With r2SCAN+U, we obtain for MnZnBaF7 (space group P21/c) a mean electron effective mass of 9.40 electron masses. With r2SCAN+rVV10, we obtain for C6H18Si2Te (space group C2/c) a mean electron effective mass of 1.70 electron masses. Calculations on AgSO4 (space group Pnma) with r2SCAN meta-GGA yield a mean electron effective mass of 2.50 electron masses. With r2SCAN+rVV10, we obtain for ThCsBS4 (space group P21/m) a mean electron effective mass of 2.60 electron masses. Calculations on Tl5ICl4 (space group C2/m) with r2SCAN+rVV10 yield a mean electron effective mass of 0.35 electron masses. Calculations on Ti2Mn6Ca7SrO24 (space group Amm2) with r2SCAN+U yield a mean electron effective mass of 0.56 electron masses. Calculations on Fe2VAl (space group Fm-3m) with r2SCAN meta-GGA yield a mean electron effective mass of 0.42 electron masses. With r2SCAN meta-GGA, we obtain for KIrP2O8 (space group C2/m) a mean electron effective mass of 3.80 electron masses. With r2SCAN meta-GGA, we obtain for GaMg2NaS4 (space group I-42m) a mean electron effective mass of 0.30 electron masses. Calculations on Ru3Na2O8 (space group C2/m) with r2SCAN meta-GGA yield a mean electron effective mass of 8.00 electron masses. Calculations on AlBiSe3 (space group Ama2) with r2SCAN+rVV10 yield a mean electron effective mass of 0.45 electron masses. Calculations on AuRbPo2 (space group P4/mbm) with r2SCAN+rVV10 yield a mean electron effective mass of 0.53 electron masses. With r2SCAN+U+rVV10, we obtain for Rb2CaMnBr6 (space group R-3) a mean electron effective mass of 6.50 electron masses. With r2SCAN+U, we obtain for Mg2Nb2MoO8 (space group C2/c) a mean electron effective mass of 6.40 electron masses. Calculations on PaCe3Cs3Se8 (space group R-3m) with r2SCAN+rVV10 yield a mean electron effective mass of 36.00 electron masses. With r2SCAN+rVV10, we obtain for NaN3H8 (space group C2221) a mean electron effective mass of 0.47 electron masses.